First-principles data

the reaction CH3NC(CH3)O* → CH3NC(CH2)O* + H* on Ru(10-11) was studied in rev-vdW-DF2 (remark: not checked against measurements), where its Δ$_r$E for separately adsorbed species equals -0.26 eV.
Within r²SCAN+rVV10//rev-vdW-DF2, the surface reaction Al(CH$_3$)$_2$Br_ads → Al(CH$_3$)$_2$_ads + Br_ads on single-crystal Mo(111) (remark: this method puts whole depositions too far uphill) is found to have a Δ$_r$E for separately adsorbed species of -0.31 eV.